Computed values

CrCuBaTeS2 in P21/m, #11 | HSE06 hybrid DFT (remark: doubtful: it includes the strain energy of another functional's geometry) | energy of mixing from BaCuCrTe3 and BaCuCrS3 in the P21/m structure 40.36 meV/atom